Calculated properties

[r²SCAN on HSE06 geometries] α-quartz SiO2 (space group P3221), interstitial O, charge +1, spin 1/2, about C1 symmetry, nucleus: O with 1 O at 1.31 Å and 1 Si at 1.77 Å, part of the defect, 1.31 Å from the atom with the most spin: oxygen-17 quadrupole coupling constant (QCC) = -13.6 MHz, integrated spin magnetization in the atom's Voronoi volume = 0.452 electrons
[r²SCAN on HSE06 geometries] hafnium dioxide (space group Pca21), Hf-site Si (SiHf), charge -1, spin 1/2, about C1 symmetry, nucleus: O with 1 Si at 1.71 Å and 2 Hf at 2.11 to 2.23 Å, 1.71 Å from the atom with the most spin (remark: the electron may be partly the host's own): oxygen-17 quadrupole coupling constant (QCC) = 3.17 MHz, integrated spin magnetization in the atom's Voronoi volume = 0.047 electrons
[r²SCAN on HSE06 geometries] corundum (aluminium oxide), N at an interstitial site (N_{i}), charge 0, spin 1/2, about C1 symmetry, nucleus: O with 4 Al at 1.81 to 2.04 Å, 3.3 Å from the atom with the most spin: oxygen-17 quadrupole coupling constant (QCC) = 3.24 MHz, integrated spin magnetization in the atom's Voronoi volume = 0.032 electrons
[DD-PBE0 on HSE06 geometries] monoclinic ZrO2 (space group P21/c), C on O's site next to interstitial H, charge 0, spin 1/2, on the O site with 3 Zr at a mean 2.09 Å, about C1 symmetry, nucleus: O with 4 Zr at 2.17 to 2.31 Å, 2.91 Å from the atom with the most spin (remark: this charge is never the stable one; the sign means little, as η is near 1): oxygen-17 quadrupole coupling constant (QCC) = -0.79 MHz
[r²SCAN on HSE06 geometries] hafnium zirconate (space group Pc), Zr-site La (LaZr), polar orthorhombic phase, Hf and Zr in alternate (001) planes, charge +2, spin 3/2, about C1 symmetry, nucleus: O with 1 Hf at 2.09 Å, 1 O at 2.09 Å, 1 Zr at 2.14 Å and 1 La at 2.32 Å, 5.2 Å from the atom with the most spin (remark: a lower, rearranged state exists; the ground state is unsure; the defect's images may have set the spin's place): oxygen-17 quadrupole coupling constant (QCC) = -8.06 MHz, integrated spin magnetization in the atom's Voronoi volume = 0.495 electrons